Computed values

According to r2SCAN+D3(BJ), V$_{2}$Nb$_{2}$S$_{5}$Se$_{3}$ (P3m1, trigonal) (at 3 GPa) has a D(E) averaged from about 0.4 eV below to about 0.4 eV above E$_{F}$ of 0.540 states/eV per atom, an electron spin polarization in an energy window around E$_{F}$ of 45.83 % and a maximum site-projected spin moment of 1.277 Bohr magnetons.
At the hybrid DFT (HSE06) level, CoGe4 (P3121) shows a calculated band gap of 0.00 eV.
At the DFT (PBEsol) level, Ti$_{4}$Bi$_{2}$NaKO$_{12}$ (Amm2, orthorhombic) (remark: doubtful: it relaxed to a cell whose proportions differ from the given one's by over 8%) shows a hole conductivity effective mass (directional harmonic mean) of 1.521 m0.
At the GW (G0W0 from PBEsol) level, ordered TlBr$_{0.8}$I$_{0.2}$ (C2/m, monoclinic) shows a calculated minimum direct energy gap of 3.036 eV.